First-principles data

formula  symmetry  functional  lowest zone-centre optic mode frequency (negative when imaginary) [cm⁻¹]
Nb$_4$Ga$_3$ intermetallic  I4/mmm  PET-OMat-S (machine-learned potential)  59.51